First-principles data

r2SCAN predicts that B on Si's site next to O on C's site in 4H-SiC (space group P63mc) (4H polytype, charge 0, Cs symmetry) has a mean distance from B to 3 C neighbours (for the defect's B) of 1.657 Å, a mean distance from O to 3 Si neighbours (for the defect's O) of 1.844 Å and a net spin moment of 1 μB.